1. tetragonal Ag9Cu(110) [P4/m, no. 83], 18.0 Å film: r2SCAN γ_surf 1.16 J/m^2
2. hexagonal CaYS2(11-20) [P63/mmc, no. 194], 3.9 Å film: r2SCAN WF 2.77 eV
3. In2Ga2Se3Te, sheet: WC (remark: doubtful) valence band maximum below the vacuum level 5.89 eV
4. orthorhombic HfSiC2(010) [Pmc21, no. 26], 6.2 Å film: HSE06 valence band maximum below the vacuum level 4.37 eV
5. LaCoBC [P4/nmm], neutral C interstitial, 32-atom cell: PBEsol D(E) averaged from about 0.4 eV below to about 0.4 eV above E_F 0.786 states/eV per atom, M_tot per cell 0.000 μB, largest local magnetic moment (spin contribution) 0.000 μB
6. AlB2-type HfB2: optB88-vdW D(E) averaged from about 0.2 eV below to about 0.2 eV above E_F 0.105 states/eV per atom
7. hexagonal ScRhAs [P-62m, no. 189]: PBEsol heat of formation -1.16 eV per atom
8. Ru2IrO6, (0001) film, about 8 Å thick ({111} on the underlying cubic axes), with S for the outermost O: rVV10 calculated energy gap 0.00 eV
9. zinc-blende GaAs, vanadium replacing Ga, 1 in 16: LDA M_tot per cell 2 μB, largest local magnetic moment (spin contribution) 1.928 μB
10. monoclinic AgIBr2(100) [C2/m, no. 12], 14.7 Å film: rMGGAC valence band maximum below the vacuum level 6.12 eV
11. tetragonal BaIn4Bi2 [P42/mnm, no. 136]: HSE06 (remark: doubtful: it includes the strain energy of another functional's geometry) heat of formation -0.30 eV per atom
12. cubic Ti3AuC [Pm-3m, no. 221], B replacing C (BC), 1 in 8: HISS D(E) averaged from about 0.4 eV below to about 0.4 eV above E_F 0.253 states/eV per atom
13. tetragonal MgTiCuIn(110) [P4mm, no. 99], 6.4 Å film: BEEF-vdW D(E) averaged from about 0.2 eV below to about 0.2 eV above E_F 0.981 states/eV per atom
14. tetragonal WGe2 [I4/mmm, no. 139]: PBEsol D(E) averaged from about 0.4 eV below to about 0.4 eV above E_F 0.274 states/eV per atom
15. RhPt2Ga2 [P-3m1], (0001) surface, 10.4 Å film: PBEsol+DMFT largest persistent d-electron local moment in the paramagnet 0.050 μB, largest instantaneous d-shell magnetic moment 1.162 μB, mass enhancement factor 1.055
16. tetragonal Sr2Au4Ge3As [P-4m2, no. 115], neutral Au vacancy (VAu) (site 1 of 3), 30-atom cell: r2SCAN D(E) averaged from about 0.4 eV below to about 0.4 eV above E_F 0.378 states/eV per atom